Computed values

| Compound | Symmetry | System | Theory | Remark | Result |
|---|---|---|---|---|---|
| substitutional Sr at the Al site in an amorphous Al₂O₃ stack between Mo(110) electrodes with 6.2 extra O/nm² | - | site 2.4 Å from the electrode's outer plane (interface 1), 5 O neighbours, 8.9×10¹³ /cm² | HSE06 hybrid DFT | one site in one model; a hybrid's energy for a metal is a doubtful reference; not checked against measurements | formation energy at the electrode's Fermi level (against fcc Sr and fcc Al) 1.68 eV |
| a-InGaZnO₄ (6.9 OH/nm²) | - | reaction O-H* + SnMe(NMe2)3 → O-SnMe(NMe2)2* + HNMe2 (first ligand exchange), slab area 1.16 nm² per cell | rev-vdW-DF2//r2SCAN+rVV10 | r2SCAN+rVV10 missed its lab check on barriers; no saddle was found; one patch of a glass that a learned potential made; the barrier from the intact adsorbed state is unknown | overall barrier (largest rise from any state to a later one, desorption included) 0.83 eV |
| zircon-type HfSiO₄ | - | Ti-Al pair (Ti_Hf–Al_Si), charge +2, spin 3/2, about C1 symmetry, nucleus: O with 1 Si at 1.63 Å, 1 Hf at 2.27 Å and 1 Ti at 2.30 Å, 4.04 Å from the atom with the most spin | HSE06 hybrid DFT | - | net p spin on the atom (in its PAW sphere) 0.301 electrons |
| cubic BaF₂ | No. 225 | fluorite structure, (001)[110] shear, other stress components relaxed | DFT (PBEsol) | - | true shear stress (at 21% shear strain) 4.54 GPa |
| AlH3(N(CH3)3) adsorbed on Ru(0001) precovered with 2.5 acac per nm² | - | 1.59 nm² cell, acac: acetylacetonate | optB88-vdW//rev-vdW-DF2 | the same calculation in rev-vdW-DF2 missed its lab check on clean surfaces; it may split as it lands; the clean surface's cell may differ in width | change in adsorption energy from the clean surface (positive if weaker) 0.68 eV |
| the reaction Si3H8* → SiH3SiHSiH3* + H* on Ni/Si-terminated NiSi(111) precovered with 1.7 CH2CHCH2 per nm² | - | 1.16 nm² cell | rev-vdW-DF2 | this method missed its lab check on clean surfaces' barriers; getting through the layer probably has a higher barrier | activation barrier from the adsorbed reactant 0.10 eV; reverse activation barrier from the separately adsorbed products 1.40 eV; energy of the transition state relative to the gas-phase reactant -0.53 eV |
| a-Ga-Zn-O (cation ratio Ga:Zn = 1:5) | - | O atom (of a hydroxyl; neighbours Ga at 1.89 Å (which has 4 O), Zn at 1.96 Å (4 O); H at 0.988 Å; 0.99 Å from the defect) at interstitial H (charge +1; as a hydroxyl; nearest metals Ga at 2.3 Å, Zn at 2.6 Å, Ga at 2.7 Å, Zn at 2.9 Å and Zn at 3.1 Å) | LAK with a full core hole on r2SCAN geometries | such values missed their lab check; a learned potential made the glass | shift of the onset of the O K-edge absorption (relative to the same atom without the defect) 1.96 eV; shift of the centroid of the O K-edge absorption (relative to the same atom without the defect) 0.75 eV |
| insertion channel of the gas-phase SiHCl + Al(CH₃)₃ reaction leading to Al(SiHClCH₃)(CH₃)₂ | - | - | ωB97M-V//ωB97X-D3(BJ) | an atom bridges the metal and another atom in the product | reaction enthalpy at 298 K -180.9 kJ/mol; Gibbs energy of reaction at 100 °C and 1 bar -119.5 kJ/mol; Gibbs energy of reaction at 200 °C and 1 bar -103.2 kJ/mol; Gibbs energy of reaction at 300 °C and 1 bar -87.1 kJ/mol; Gibbs energy of reaction at 400 °C and 1 bar -71.2 kJ/mol |
| (011̄2) surface of α-AlF₃ at its hexacoordinate site | - | ligand transfer F* + Al(C2H5)3 → C2H5* + AlF(C2H5)2, which hands C2H5 to a top Al atom (originally bonded to 6 F), 1.92 nm^2 surface supercell | ωB97M-V//r2SCAN+rVV10 | not checked against measurements; the product has a lower form | reaction energy (from the most strongly bound state found to the separated products) 3.08 eV |
| polar orthorhombic (Pca21) Hf0.5Zr0.5O2 with Zn on 3.12% of the cation sites and compensating vacancies on 1.56% of the O sites | - | (001) film at -2% biaxial strain, one quasi-random Zr16Hf15ZnO63 cell, uniform polarization reversal with the polar and spacer layers swapping roles | HSE06 on r2SCAN+rVV10 geometries | - | calculated band gap (at the transition state) 5.35 eV |
| excess Sb atom in non-crystalline Ni₅₅W₄₅ | - | initial guess: largest voids, structure relaxed, mean across sites | PBEsol on r2SCAN geometries | the same calculation in r2SCAN missed its lab check; a learned potential made the glass; single hops understate the barrier to diffusion | barrier of the easiest single hop 1.89 eV |
| NbB2 | P6/mmm | added Mo atom, having taken the site of one B, which it pushed off | r2SCAN meta-GGA | - | magnetic moment of Mo 0 μB; relaxation volume 26.7 Å³; shortest Mo-B distance 2.02 Å |
| the reaction CH3CH2I* → CH2CH2I* + H* on Ir(111) precovered with 1.9 (Cp) per nm² | - | 1.61 nm² cell | harmonic transition-state theory on r2SCAN+rVV10//rev-vdW-DF2 | the same calculation in rev-vdW-DF2 missed its lab check on clean surfaces' barriers; the layer has a lower arrangement that the search missed; further bonds break past the saddle | log10 of the forward rate constant in s⁻¹ (200 °C) 11.1; log10 of the forward rate constant in s⁻¹ (300 °C) 11.4; log10 of the forward rate constant in s⁻¹ (400 °C) 11.7; log10 of the backward rate constant in s⁻¹ (300 °C, per site at unit coverages) 8.8 |
| cubic ordered Ga₀.₇₅Al₀.₂₅P | No. 215 | Na interstitial defect, ordered alloy | HSE06 hybrid DFT | - | distance from the Na atom to its nearest neighbour, Ga (charge +1) 2.56 Å |
| non-polar orthorhombic Hf₀.₇₅Zr₀.₂₅O₂ (space group Pbcn) doped with 3.12 cat.% Mg and charge-balanced by oxygen vacancies on 1.56% of oxygen sites | - | zero pressure, one Hf₂₃Zr₈MgO₆₃ SQS | r2SCAN meta-GGA | not checked against measurements | shortest edge of the pseudocubic cell 4.930 Å; middle edge of the pseudocubic cell 5.225 Å; longest edge of the pseudocubic cell 5.719 Å |
| W(001)/orthorhombic Hf₀.₅Zr₀.₅O₂/W(001) stack with 6.0 extra O atoms per nm² | - | added N atom (bonded to 4 W at 1.93 to 2.20 Å; in the electrode's outer plane that the polarization points towards) at N on O's site (in the electrode's outer plane that the polarization points towards) in a stack | LAK ΔSCF on r2SCAN geometries | atoms' shifts narrowly missed their lab check; one small model of the interface; the stack has a lower, rebuilt form; includes a wider rearrangement of the stack; atoms move off their sites; the oxide's binding energies are probably too high | core-level N 1s binding energy (from the Fermi level, calibrated to one measured line) 397.41 eV |